First-principles data

formula, space group, system, theory, remark, result
Nb-Mo-Ru compound Nb₃MoRu₂, P4/mmm, -, GGA-PBEsol, without LO-TO splitting, ω_max(Γ) 249 cm^-1
NbSn2S6, P-31m, -, vdW-DF2, -, DOS within ~0.2 eV of EF 0.320 states/eV per atom
Pb2CdSnTe4, Cmmm, -, r²SCAN, -, enthalpy of formation -0.40 eV/atom
TiVSn₂S₈ (titanium vanadium tin sulfide), P2/m, -1% biaxial strain parallel to (001), rev-vdW-DF2, -, magnetic moment per atom 0.05 μ_B/atom